the reaction CH3CH(CH3)NC(CH3)N* → CH3C(CH3)NC(CH3)N* + H* on Al/Ni-terminated NiAl(110) precovered with 12.8 Al per nm² (0.94 nm² cell) was studied in r2SCAN+rVV10//rev-vdW-DF2 (remark: not checked against measurements; the surface itself rearranges), where its energy change of the surface reaction, each species adsorbed on its own equals 1.10 eV.

Within rev-vdW-DF2 on r2SCAN+rVV10 geometries, the reaction P-O + CH3OH → P-OCH3 + H-O of one molecule with one P-O bond in B- and P-doped silica glass with B:P:Si = 3:2:14 (simulated as Si28B6P4O75) (for one 1.57 Å bond taken as typical, with O (linking 1 P and 1 Si at 123°) displaced from the attacked P (4-fold coordinated by O)) (remark: the same calculation in r2SCAN+rVV10 missed its lab check on reaction energies; the glass is a bond-switching model) is found to have a reaction energy relative to the gas-phase molecule and the pristine glass (negative = exothermic) of 0.02 eV.

the reaction Si3H8* → SiH3SiH2SiH2* + H* on Ru/Si-terminated CsCl-type RuSi(110) precovered with 12.3 O per nm² (0.97 nm² cell) was studied in optB88-vdW//rev-vdW-DF2 (remark: not checked against measurements; the surface itself rearranges; the layer rearranges into a lower form than its reference; an adsorbed state may be short-lived; it may split as it lands; the layer has a lower arrangement that the search missed; the search may have missed a lower arrangement of the layer; may include a further rebuilding of the surface), where its energy change of the surface reaction, each species adsorbed on its own equals 0.29 eV.

Within optB88-vdW//rev-vdW-DF2, the reaction HF* → F* + H* on Rh(111) precovered with 11.9 F per nm² (1.01 nm² cell) (remark: not checked against measurements; an adsorbed state may be short-lived) is found to have an energy change of the surface reaction, each species adsorbed on its own of 2.38 eV.

The reaction N-SiH2(NHtBu)* + NH2 → N-SiH(NH2)(NHtBu)* + H (ligand's substitution by a radical; following N-H* + SiH2(NHtBu)2 → N-SiH2(NHtBu)* + tBuNH2; the grafted Si is bonded to one NH of the surface) on β-Si3N4(0001) terminated with 6.0 NH2 and 6.0 NH groups per nm² (cell cross-section 1.50 nm² parallel to the surface) was studied in HSE06-D3(BJ)//r2SCAN+rVV10 (remark: not checked against measurements), where its energy of reaction between isolated reactants and isolated products equals -0.82 eV.

Within RPBE//r2SCAN+rVV10, the reaction O-H* + O-SiH2(NEt2)* → (O)2SiH2* + HNEt2 (later ligand exchange; following O-H* + SiH2(NEt2)2 → O-SiH2(NEt2)* + HNEt2; the grafted Si is bonded to one O of the surface) on hydroxylated monoclinic HfO2(-111), with 2.3 terminal OH and 2.3 bridging OH per nm² (calculated in a cell of 1.31 square nanometers) (remark: not checked against measurements; other bonds change too) is found to have a reaction energy ΔE with the products at infinite separation of -0.19 eV, a ΔE to the adsorbed products (before desorption) of 0.25 eV and a desorption energy of the gas-phase product of -0.45 eV.

the reaction Mo(Cp)* + H* → Mo* + CpH* on Si-terminated Mo5Si3(110) was studied in rev-vdW-DF2 (remark: this method puts whole depositions too far uphill), where its energy change of the surface reaction, each species adsorbed on its own equals 2.25 eV.

Within PBE0-D3(BJ) on r2SCAN+rVV10 geometries, the reaction Al-O + H2 → Al-H + H-O of one molecule with one Al-O bond in glassy Zr2Al2O7 (single reaction site chosen for low E_product, 1.81 Å bond, first shell of attacked Al: 5 O, of leaving O: 2 Al and 1 Zr, θ at O = 104° and 136° relative to the bond) (remark: the same calculation in r2SCAN+rVV10 missed its lab check on reaction energies; a learned potential made the glass; other bonds change too; the search is unsure in glasses with a metal; the attacked bond doesn't fully break) is found to have a reaction energy relative to the gas-phase molecule and the pristine glass (negative = exothermic) of 0.65 eV.

H elimination from adsorbed Si2H6 to adsorbed SiH3SiH2 on Si-terminated IrSi(011) (lattice axes b < a < c) carrying 8.9 Cl/nm² (1.57 nm² of surface per periodic cell) was studied in optB88-vdW//rev-vdW-DF2 (remark: not checked against measurements), where its energy change of the surface reaction, each species adsorbed on its own equals -1.12 eV.

Within RPBE//rev-vdW-DF2, the reaction cyclo[CH(SiH2)CHCHCHCH]* → cyclo[CH(SiH)CHCHCHCH]* + H* on Si-terminated HfSi(210) (axes b < c < a) (remark: not checked against measurements) is found to have an energy change of the surface reaction, each species adsorbed on its own of -0.26 eV.

the reaction Ni(EtCp)* + H* → Ni* + EtCpH* on Ni/Si-terminated NiSi(010) (axes b < a < c) (EtCpH: 1-ethylcyclopentadiene) was studied in r2SCAN+rVV10//rev-vdW-DF2 (remark: this method puts whole depositions too far uphill), where its energy change of the surface reaction, each species adsorbed on its own equals -0.29 eV.

Within optB88-vdW//rev-vdW-DF2, the reaction W((CH3)3CN)2(N(CH3)2)2* + H* → W((CH3)3CN)2(N(CH3)2)* + HN(CH3)2* on Si-terminated tetragonal WSi2(112) (remark: this method puts whole depositions too far uphill) is found to have an energy change of the surface reaction, each species adsorbed on its own of -0.51 eV.

The reaction Si-H + H2S → Si-SH + H2 of one molecule with one Si-H bond in a-Si:H with 10 at.% H (H12Si108 model) (avg. over 3 typical bond sites) was studied in rev-vdW-DF2 on r2SCAN+rVV10 geometries (remark: the same calculation in r2SCAN+rVV10 missed its lab check on reaction energies; a learned potential made the glass; some cells of the glass have a lower form), where its net reaction energy (zero at infinitely separated molecule and glass, byproduct evolved as free gas, exothermic negative) equals -0.20 eV.

Within PBE0-D3(BJ) on r2SCAN+rVV10 geometries, the reaction Se-Se + HBr → Se-Br + H-Se of one molecule with one Se-Se bond in glassy GeSe2 (at one 2.41 Å bond picked for a low transition state, with the attacked Se bonded to 1 Ge and 1 Se, and the leaving Se to 1 Ge and 1 Se at an angle of 86° to the bond) (remark: the same calculation in r2SCAN+rVV10 missed its lab check on reaction energies; a learned potential made the glass) is found to have a reaction energy relative to the gas-phase molecule and the pristine glass (negative = exothermic) of 0.47 eV.

Within PBE0-D3(BJ) on r2SCAN+rVV10 geometries, the reaction B-N + H2S → B-SH + H-N of one molecule with one B-N bond in threefold-coordinated (sp²) amorphous BN (at a typical 1.51 Å bond making B–N–B angles of 102° and 125°, target B bonded to 3 N, leaving N to 3 B) (remark: the same calculation in r2SCAN+rVV10 missed its lab check on reaction energies; the glass is a bond-switching model; other bonds change too) is found to have a reaction energy relative to the gas-phase molecule and the pristine glass (negative = exothermic) of 0.77 eV.

SiH4* dissociation to SiH3* + H* on Si/Mo(321) with 5.4 Si atoms/nm² (1.11 nm² of surface per periodic cell) was studied in r2SCAN+rVV10//rev-vdW-DF2 (remark: not checked against measurements; an adsorbed state may be short-lived; it may split as it lands), where its energy change of the surface reaction, each species adsorbed on its own equals -1.09 eV.

the reaction Ta(HN(CH3)2)(N(CH3)2)4(NH)* → Ta(N(CH3)2)4(NH)* + HN(CH3)2* on N-terminated ε-TaN(10-11) was studied in RPBE//rev-vdW-DF2 (remark: this method puts whole depositions too far uphill), where its energy change of the surface reaction, each species adsorbed on its own equals -2.86 eV.

Within RPBE//r2SCAN+rVV10, the reaction O-H* + O-Sn(tBu)(NMe2)2* → (O)2Sn(tBu)(NMe2)* + HNMe2 (later ligand exchange; following O-H* + Sn(tBu)(NMe2)3 → O-Sn(tBu)(NMe2)2* + HNMe2; the grafted Sn is bonded to one O of the surface) on hydroxylated rutile SnO2(110) (4.7 terminal OH nm⁻², 4.7 bridging OH nm⁻²) (cell cross-section 1.29 nm² parallel to the surface) (remark: not checked against measurements; sensitive to the slab's thickness) is found to have a reaction energy with products at infinite separation of -0.54 eV, an overall reaction energy to separated products, best site found of -0.66 eV, a ΔE(ads. products), pre-desorption reaction energy of -0.35 eV and a desorption energy of the gaseous product of -0.19 eV.

Within optB88-vdW//rev-vdW-DF2, the reaction SiH3Cl* → SiH3* + Cl* on Si-terminated PtSi(011) (axes b < a < c) precovered with 17.7 Pt per nm² (1.58 nm² cell) (remark: not checked against measurements; an adsorbed state may be short-lived; it may split as it lands; a bond is so stretched that an adsorbate may be little more than its pieces) is found to have an energy change of the surface reaction, each species adsorbed on its own of -1.08 eV.

the dissociation of adsorbed CHOH into adsorbed HCO and H on the Al/Ru-terminated RuAl(110) surface was studied in rev-vdW-DF2 (remark: not checked against measurements), where its energy change of the surface reaction, each species adsorbed on its own equals -0.90 eV.

the reaction HfH(cyclo[CCHCHCHCH])* → Hf(cyclo[CCHCHCHCH])* + H* on Hf/N-terminated HfN(100) was studied in RPBE//rev-vdW-DF2 (remark: this method puts whole depositions too far uphill), where its energy change of the surface reaction, each species adsorbed on its own equals 0.85 eV.

Within RPBE//r2SCAN+rVV10, the reaction Al(CH3)2* → AlCH3* + CH3* (decomposition of an adsorbed fragment; the group's CH3 moves to a surface In atom that is bonded to its site, and its Al atom bonds to a surface P atom that is two bonds from its site) at two bonded surface atoms (In-CH3 and P-Al(CH3)2) on otherwise clean InP(110) (1.47 nm² cell) (remark: not checked against measurements; the initial surface has a lower form; the surface rearranged as it relaxed) is found to have an energy of the products relative to the reactants of 0.34 eV.

The reaction C2H5* → H* + C2H4(g) (β-hydride elimination; the group's β H atom goes to a surface Al atom that is two bonds from its site) at two neighbouring top atoms (Al-C2H5 and Al-H) on otherwise hydrogen-covered AlN(0001) surface (H coverage of 3/4 monolayer, surface supercell of 1.00 nm²) was studied in HSE06-D3(BJ)//r2SCAN+rVV10 (remark: not checked against measurements), where its reaction energy with products at infinite separation equals 2.24 eV, its ΔE(ads. products), pre-desorption reaction energy equals 1.03 eV and its desorption energy of the gaseous product equals 1.21 eV.

Within RPBE//r2SCAN+rVV10, the etch step (*Sb)2(*SbCl)GaCl → the surface without it + GaCl(g) (GaCl leaving; once the site has reacted with 1 Cl2) on adsorbate-free GaSb(110) (simulation cell with a 1.58 nm² cross-section parallel to the surface) (remark: not checked against measurements; it's only for a move to another site) is found to have a reaction energy with the adsorbed products as the final state of 0.46 eV.

The ligand transfer F* + Zn(acac)2 → acac* + ZnF(acac), which hands acac to a top Li atom (originally bonded to 5 F) on LiF(100) (1.18 nm² cell) was studied in rev-vdW-DF2//r2SCAN+rVV10 (remark: not checked against measurements; the ligand ends on another atom), where its E_rxn, isolated reactants to isolated products equals 1.45 eV.

Within PBE0-D3(BJ) on r2SCAN+rVV10 geometries, the reaction Ga-O + NH3 → Ga-NH2 + H-O of one molecule with one Ga-O bond in glassy InGaZnO4 (single reaction site chosen for low E_product, 1.85 Å bond, first shell of attacked Ga: 5 O, of leaving O: 1 Ga and 2 In, θ at O = 97° and 150° relative to the bond) (remark: the same calculation in r2SCAN+rVV10 missed its lab check on reaction energies; a learned potential made the glass; other bonds change too; the search is unsure in glasses with a metal; the attacked bond doesn't fully break; includes a lasting rearrangement of the glass) is found to have a reaction energy relative to the gas-phase molecule and the pristine glass (negative = exothermic) of -0.31 eV.

the reaction of adsorbed TiI4 with adsorbed SiCl3 to adsorbed TiI3 and adsorbed SiCl3I on Si/Ti-terminated C54-TiSi2(131) (axes a < b < c) was studied in RPBE//rev-vdW-DF2 (remark: this method puts whole depositions too far uphill; an adsorbate has partly split), where its energy change of the surface reaction, each species adsorbed on its own equals 0.51 eV.

The etch step COF2(g) → COF (on 1 Ni and 1 O) + F (on 2 Ni), with the surface's Ni-O parted (COF2 breaking its C-F bond) on adsorbate-free NiO(100) (simulation cell with a 1.38 nm² cross-section parallel to the surface) was studied in r2SCAN+rVV10 (remark: not checked against measurements; no Hubbard U), where its ΔE_rxn (separated reactants → product) equals -0.54 eV.

Within r2SCAN+rVV10//rev-vdW-DF2, the surface reaction SiH4_ad → SiH3_ad + H_ad on Si-terminated MoSi2(112) (tetragonal phase) in the presence of 6.5 coadsorbed Br per nm² (1.24 nm² of surface per periodic cell) (remark: not checked against measurements; the surface itself rearranges; the layer rearranges into a higher form than its reference, and a lower one may exist; the layer has a lower arrangement that the search missed) is found to have an energy change of the surface reaction, each species adsorbed on its own of -0.09 eV.

Within r2SCAN+rVV10//rev-vdW-DF2, SiH4* dissociation to SiH3* + H* on O/Ru(10-15) with 8.9 O atoms/nm² (1.35 nm² of surface per periodic cell) (remark: not checked against measurements; the layer rearranges into a higher form than its reference, and a lower one may exist; it may split as it lands; the search may have missed a lower arrangement of the layer) is found to have an energy change of the surface reaction, each species adsorbed on its own of -0.97 eV.

Within HSE06-D3(BJ)//r2SCAN+rVV10, the ligand transfer F* + Sn(acac)2 → acac* + SnF(acac), which hands acac to a top Hf atom (originally bonded to 6 F) on HfF4 in the amorphous phase (simulation cell with a 1.39 nm² cross-section parallel to the surface) (remark: not checked against measurements; one site of one small amorphous model) is found to have an E_rxn, isolated reactants to isolated products of -1.22 eV.

The etch step *TiBr + *Br → TiBr2(g) (the Ti is an adatom, and takes Br from the terrace) on Ti(0001) with 0.8 Br per nm² on its terrace (1.19 nm² cell) was studied in RPBE//r2SCAN+rVV10 (remark: not checked against measurements; its electronic state is in doubt; other bonds change too; r2SCAN+rVV10's magnetism here may be an artefact; the open-shell product is less sure), where its ΔE_rxn (to separated products) equals 3.70 eV, its product desorption energy equals 3.68 eV and its energy to desorb the gaseous product from its lowest-energy adsorbed form found equals 3.76 eV.